Simulation summary

* tetragonal zirconium trialuminide, at 15 GPa: r2SCAN change in volume -10.36 %
* Rb₄PCl (space group P6̄m2, no. 187), at 1 GPa: PBEsol change in volume -6.793 %
* La₂MoN₂O₂ (space group P6̄m2, no. 187), at 2.5 GPa: PBE change in volume -1.637 %
* InGeSbTe₄ (space group I4̄m2, no. 119), at 8 GPa: PBEsol change in volume -12.16 %
* V2O2Se (space group I41md), at 4.5 GPa: PBEsol change in volume -12.47 %
* NbWAl₆ (space group P4/mmm, no. 123), at 8 GPa: r2SCAN change in volume -4.824 %
* GeSc₂Se₂Te₂ (space group R3̄m, no. 166), at 1 GPa: PBE+D3(BJ) change in volume -3.580 %
* Ga₂PN (space group P4̄m2, no. 115), at 4 GPa: PBE change in volume -3.427 %